DFT results

r2SCAN+rVV10 run on C10H8ClMnN3O2 (P-1, No. 2) finished: Weiss constant θ = -4.4 K
r2SCAN+rVV10 run on Mn2NbS6 (C2/m) (remark: metallic, and in good metals electrons carry most of the heat) finished: bulk/shear modulus ratio = 2.01, longitudinal wave speed cL = 4.14 km/s, shear-wave speed cs = 2.27 km/s, vm = 2.53 km/s, Debye characteristic temperature = 282 K, minimum phonon thermal conductivity = 0.68 W m-1 K-1
DFT (r2SCAN) run on LiMgPdSn-type VCoRuSi finished: average Bader charge of V = 1.14 e, average Bader charge of Co = -0.16 e, average Bader charge of Ru = -1.11 e, average Bader charge of Si = 0.13 e
r2SCAN+rVV10 run on TlNpSnSe3 (P21/m) finished: energy above the hull (EAH) = 55 meV atom⁻¹, crystal binding energy relative to isolated atoms = 4.16 eV per atom, mass per unit volume = 7.27 g/cm³, DFT+SOC formation energy = -0.958 eV per atom
DFT (r2SCAN) run on Ag3WO3F3 (R3, No. 146) finished: average electron effective mass = 0.65 m₀
r2SCAN+rVV10 run on CuInI3Br (P1) finished: nearest-neighbour bond length d(Cu–Br) = 2.47 Å, nearest-neighbour bond length d(In–Br) = 2.57 Å, nearest-neighbour bond length d(Cu–I) = 2.58 Å
DFT (r2SCAN) run on Ti2ZnIn (I4/mmm, No. 139) finished: R(450 nm) = 50 %, R(550 nm) = 51 %, R(633 nm) = 50 %, R(650 nm) = 51 %
DFT (r2SCAN) run on LiY3Rh2 (P-3m1, No. 164) finished: reflectance dip wavelength = 410 nm, R_min at the reflectivity dip = 36 %
r2SCAN+rVV10 run on Ba3AlS4Br (Pnma, No. 62) finished: C11 = 73.0 GPa, C12 = 27.2 GPa, C13 = 28.9 GPa, C22 = 92.7 GPa, C23 = 36.1 GPa, C33 = 62.9 GPa
DFT (r2SCAN) run on Ca3Pd2Au (Cmmm) finished: volume = 22 Å^3/atom
r2SCAN+rVV10 run on C3H5NS2 (P-1) finished: m*_DOS (electrons) = 4.2 m₀, CB effective density of states at 300 K = 2.2e+20 per cm³, energy separation between the two lowest conduction bands = 0.23 eV, hole effective mass = 1.4 m₀, hole density-of-states effective mass = 1.5 m₀, Nv at 300 K = 4.7e+19 per cm³
r2SCAN+rVV10 run on SrSb2F12 (P-1) finished: C24 = -4.2 GPa, C25 = 0.9 GPa, C26 = 0.9 GPa, C34 = 0.7 GPa, C35 = -4.3 GPa, C36 = 1.7 GPa
DFT (r2SCAN) run on Rh4Ir4Pt5 (I4/m, No. 87) finished: perceptual lightness L* = 91, a* = 0.00, b* value = 2, C* = 2
DFT (r2SCAN) run on CaAu2Ga (P63/mmc, No. 194) finished: mean atoms-in-molecules (AIM) basin volume for Ca = 13.1 Å3, mean atoms-in-molecules (AIM) basin volume for Au = 25.8 Å3, mean atoms-in-molecules (AIM) basin volume for Ga = 17.5 Å3
hybrid DFT (HSE06) run on Y3CBr5 (P-1) finished: computed energy band gap = 0.9 eV
DFT (r2SCAN) run on MgZrPd2Bi2 (I-42d, No. 122) finished: bulk modulus K = 94 GPa
DFT (r2SCAN) run on Y2MgRh4Ge3 (P-4m2, No. 115) finished: nearest-neighbour bond length d(Rh–Ge) = 2.42 Å, nearest-neighbour bond length d(Mg–Rh) = 2.56 Å, nearest-neighbour bond length d(Y–Rh) = 3.12 Å
DFT (r2SCAN) run on Mg2Co3 (C2/m, No. 12) finished: volume = 14 Å^3/atom
r2SCAN+rVV10 run on La2CoZnSb (P4/mmm) finished: free-carrier plasma energy without interband screening = 2.75 eV, lowest unscreened intraband plasma energy over electric-field directions = 2.64 eV, position of the lowest plasmon resonance = 12.86 eV, solar absorptance αs (opaque) = 50 %, fraction of daylight transmitted by a 10-nm-thick film = 28 %, energy width ΔE of the hyperbolic window = 0.00 eV
DFT (r2SCAN) run on HoCo3Cu2 (P6/mmm, No. 191) finished: bulk modulus K = 131 GPa
DFT (r2SCAN) run on AgGaCr2O8·2H2O (P-1, No. 2) finished: Ag 4d electron count per atom (filled states) = 9.8, occupied Ag 4d band center relative to the valence band maximum = -1.36 eV, Ga 4s electron count per atom (filled states) = 0.5, occupied Ga 4s band center relative to the valence band maximum = -7.88 eV, Ga 4p electron count per atom (filled states) = 0.7, occupied Ga 4p band center relative to the valence band maximum = -5.70 eV
DFT (r2SCAN) run on orthorhombic perovskite NaOsO3 finished: magnetic moment per atom = 0.0 Bohr magnetons per atom
DFT (r2SCAN) run on Sr8MgPd2 (C2/m, No. 12) finished: density of states at the Fermi level = 0.87 per eV per atom
DFT (r2SCAN) run on Sm2Pd2In (P4/mbm, No. 127) finished: bulk modulus K = 88 GPa
DFT (r2SCAN) run on HfNbMoIr (F-43m, No. 216) finished: imaginary part of the interband dielectric function at 3 eV = 27, imaginary part of the interband dielectric function at 5 eV = 13
DFT (r2SCAN) run on YSbO4 (P-1, No. 2) finished: C44 = 67.1 GPa, C55 = 27.5 GPa, C66 = 101 GPa, C14 = -21.4 GPa, C15 = -14.1 GPa, C16 = -2.7 GPa
r2SCAN shifted to the HSE06 gap run on RbTl(SeO4)2 (R-3) finished: ordinary refractive index at 589 nm = 1.80, index of refraction along c at a wavelength of 589 nm = 1.83
DFT (r2SCAN) run on MgNi3Si2 (P63/mmc) finished: average Bader charge of Mg = 1.64 e, average Bader charge of Ni = -0.71 e, average Bader charge of Si = 0.25 e
DFT (r2SCAN) run on TlHoF6 (R-3, No. 148) finished: volume = 19 Å^3/atom
DFT (r2SCAN) run on Hf3Pd12Bi (P4/mmm, No. 123) finished: computed energy band gap = 0.0 eV
DFT (r2SCAN) run on Sr2Ca6Au (Fm-3m) finished: volume = 43 Å^3/atom
DFT (r2SCAN) run on SrO2 (Pnma) finished: E(VB) − E(VB−1) = 0.00 eV